Calculated properties

Formula & Space group & Theory & Volume [Å³/atom] \\
\hline
La2PtTe & R-3m & HSE03 & 31 \\
Ti2Ag & I4/mmm & DFT-PBEsol & 17 \\